Computed values

DFT (LDA) gives tetragonal Cd₂SPo in I-42d, No. 122 an E_form of -0.36 eV/atom.
DFT (LDA) gives trigonal Cd₂SeTe in P3m1, No. 156 an E_form of -0.43 eV/atom.
DFT (LDA) gives orthorhombic Hf₂ZrTiN₄ in Pmmm, No. 47 (remark: doubtful: it includes the strain energy of another functional's geometry) an E_form of -2.16 eV/atom.
DFT (LDA) predicts that CuAg2C3N3Se3 in Cm has an E_form of 0.36 eV/atom.
DFT (LDA) predicts that orthorhombic Sr₄SSe₃ in Pmmm, No. 47 (remark: doubtful: it includes the strain energy of another functional's geometry) has an E_form of -2.15 eV/atom.
DFT (r2SCAN) predicts that orthorhombic GaAlPSb in I2₁2₁2₁, No. 24 has an E_form of -0.36 eV/atom.
SevenNet-0 (machine-learned potential) predicts that tetragonal CdZnO₂ in I4₁/amd, No. 141 has an E_form of -1.16 eV/atom.
DFT-PBEsol gives Ta4SnC2As in P-6m2 an E_form of -0.56 eV/atom.
MACE-MPA-0 (machine-learned potential) predicts that tetragonal KGaSnS₄ in I-4, No. 82 has an E_form of -0.75 eV/atom.
DFT-PBEsol gives Ba2MgS3 in P-3m1 an E_form of -1.82 eV/atom.
PET-OMAD-S (machine-learned potential) gives Ga4B3As7 in R3m an E_form of 0.01 eV/atom.
OFR2 predicts that CsSbTe2 in R3m has an E_form of -0.56 eV/atom.
SevenNet-l3i5+D3(BJ) (machine-learned potential) gives rhombohedral ZnHgGe₂O₆ in R3, No. 146 an E_form of -1.27 eV/atom.
WC gives rhombohedral KMg₄Sb₃ in R-3m, No. 166 an E_form of -0.47 eV/atom.
PET-MAD-S 1.6+D3(BJ) (machine-learned potential) gives rhombohedral LaH₂Br in R-3m, No. 166 an E_form of -1.37 eV/atom.
DFT (LDA) gives orthorhombic Mg₂ZrO₄ in Pbam, No. 55 (remark: doubtful: it includes the strain energy of another functional's geometry) an E_form of -3.32 eV/atom.